DFT results

MgScPt4Si2 (#38), neutral antisite Mg on the Si sublattice (9-fold site), periodic cell with 24 atoms | HSEsol | density of electronic states g(E) within roughly 0.4 eV on either side of the Fermi level 0.270 states/eV per atom
ordered W1.5Mo1.5CrN4 (#156), substitutional C on the N site (site 8 of 8), dopant: C, 12.5% | r²SCAN | density of electronic states g(E) within roughly 0.4 eV on either side of the Fermi level 0.444 states/eV per atom
Hf2PdH2 (#139), neutral Hf vacancy defect, periodic cell with 25 atoms | r²SCAN+D3(BJ)+SOC | density of electronic states g(E) within roughly 0.4 eV on either side of the Fermi level 0.491 states/eV per atom
Pd2B (#58), substitutional Ni on the Pd site, dopant: Ni, 12.5% | r²SCAN+SOC | density of electronic states g(E) within roughly 0.4 eV on either side of the Fermi level 0.273 states/eV per atom
Ta3Nb4C7 (#166) | r²SCAN | density of electronic states g(E) within roughly 0.4 eV on either side of the Fermi level 0.326 states/eV per atom
FeRh4ZnPb2 (P4/mmm) | r²SCAN | density of electronic states g(E) within roughly 0.4 eV on either side of the Fermi level 0.487 states/eV per atom | electron spin polarization in an energy window around EF -39.89 % | highest spin magnetic moment among all atomic sites 3.425 μ_B
Ca2MgCu2 (#164) | LDA | density of electronic states g(E) within roughly 0.4 eV on either side of the Fermi level 0.678 states/eV per atom
Mg2Pt5AsP (#99) | r²SCAN | density of electronic states g(E) within roughly 0.4 eV on either side of the Fermi level 0.282 states/eV per atom
Pt3Te8 (#148), neutral H interstitial, periodic cell with 33 atoms | SCAN+rVV10 | density of electronic states g(E) within roughly 0.4 eV on either side of the Fermi level 0.426 states/eV per atom
Mg2Ir5B2As (#127), substitutional F on the B site, 1/12 substitution | rev-vdW-DF2 | density of electronic states g(E) within roughly 0.4 eV on either side of the Fermi level 0.310 states/eV per atom
Ti2Pt2NiCuZn2 (P-4m2), neutral Ni vacancy, 32-atom cell | AM05 | density of electronic states g(E) within roughly 0.4 eV on either side of the Fermi level 0.721 states/eV per atom
Pd13Sn2 (#2), neutral antisite Pd on the Sn sublattice, periodic cell with 30 atoms | MGGAC | density of electronic states g(E) within roughly 0.4 eV on either side of the Fermi level 1.158 states/eV per atom
Sc2Ni3Zn (#194), substitutional Mg on the Sc site, 1/12 substitution | LDA | density of electronic states g(E) within roughly 0.4 eV on either side of the Fermi level 0.640 states/eV per atom
NbIrCo2 (#123), substitutional Fe on the Co site, 1/16 substitution | PBEsol | density of electronic states g(E) within roughly 0.4 eV on either side of the Fermi level 0.895 states/eV per atom | electron spin polarization in an energy window around EF -1.58 % | highest spin magnetic moment among all atomic sites 0.860 μ_B
famatinite-type Cu3AsSe4, substitutional Cl on the Se site, 1/16 substitution | HSE06 | density of electronic states g(E) within roughly 0.4 eV on either side of the Fermi level 0.234 states/eV per atom
Ir3PtNi4Si8 (#6), neutral Ni vacancy defect (site 4 of 4), periodic cell with 32 atoms | PBEsol | density of electronic states g(E) within roughly 0.4 eV on either side of the Fermi level 0.254 states/eV per atom
CaIrO3 (calcium iridate) (#63), substitutional Sb on the Ir site, 1/6 substitution | optB88-vdW | density of electronic states g(E) within roughly 0.4 eV on either side of the Fermi level 0.436 states/eV per atom
Mg4LaZn8 (#12), substitutional Cd on the Mg site, 1/8 substitution | HSE06 | density of electronic states g(E) within roughly 0.4 eV on either side of the Fermi level 0.237 states/eV per atom
TiMoPd6 (#25), neutral Mo vacancy defect, periodic cell with 32 atoms | HSE06 | density of electronic states g(E) within roughly 0.4 eV on either side of the Fermi level 0.456 states/eV per atom
Ni3Sn (#139), substitutional Bi on the Sn site, 1/8 substitution | r²SCAN | density of electronic states g(E) within roughly 0.4 eV on either side of the Fermi level 0.896 states/eV per atom
Pt2ZnGa2 (#164) | PBEsol | density of electronic states g(E) within roughly 0.4 eV on either side of the Fermi level 0.301 states/eV per atom | G_Hill 49.23 GPa | E_VRH 133.7 GPa | single-crystal elastic constant C11 215.2 GPa | single-crystal elastic constant C12 117.0 GPa | single-crystal elastic constant C13 123.5 GPa
CaCu2O3 (#59) | HSE06 | density of electronic states g(E) within roughly 0.4 eV on either side of the Fermi level 0.200 states/eV per atom
AlB2-type yttrium diboride (#191), substitutional K on the Y site, 1/8 substitution | r²SCAN+SOC | density of electronic states g(E) within roughly 0.4 eV on either side of the Fermi level 0.312 states/eV per atom
Fe4CoNi15 (P4/mmm) | HSE06 | density of electronic states g(E) within roughly 0.4 eV on either side of the Fermi level 0.219 states/eV per atom | electron spin polarization in an energy window around EF -3.96 % | highest spin magnetic moment among all atomic sites 3.551 μ_B
Ni12ZnSb3 (#123) | r²SCAN+rVV10 | density of electronic states g(E) within roughly 0.4 eV on either side of the Fermi level 0.717 states/eV per atom
ordered Ta0.4Nb0.6Ru (#10) | optB88-vdW | density of electronic states g(E) within roughly 0.4 eV on either side of the Fermi level 0.619 states/eV per atom
ordered Hf0.75Ti0.25N (#12), neutral Hf vacancy defect (site 3 of 4), periodic cell with 48 atoms | PBEsol | density of electronic states g(E) within roughly 0.4 eV on either side of the Fermi level 0.319 states/eV per atom
Sc3Cu4Si4 (#12), substitutional Al on the Si site (3-fold site), 1/12 substitution | HSE06 | density of electronic states g(E) within roughly 0.4 eV on either side of the Fermi level 0.224 states/eV per atom
ordered Ta0.0625Nb0.9375 (#65), neutral O interstitial, periodic cell with 32 atoms | r²SCAN+rVV10 | density of electronic states g(E) within roughly 0.4 eV on either side of the Fermi level 1.143 states/eV per atom
CaMnAsH (P4/nmm) | PBEsol | density of electronic states g(E) within roughly 0.4 eV on either side of the Fermi level 0.399 states/eV per atom | electron spin polarization in an energy window around EF -25.04 % | highest spin magnetic moment among all atomic sites 1.765 μ_B
CoPdO3 (#148), neutral O vacancy defect, periodic cell with 40 atoms | PBEsol | density of electronic states g(E) within roughly 0.4 eV on either side of the Fermi level 0.661 states/eV per atom
Heusler Co2FeSi, substitutional Li on the Co site, 1/16 substitution | GAM | density of electronic states g(E) within roughly 0.4 eV on either side of the Fermi level 0.614 states/eV per atom | electron spin polarization in an energy window around EF -49.54 % | net magnetic moment of the simulation cell (spin only) 44.2 μ_B | highest spin magnetic moment among all atomic sites 2.972 μ_B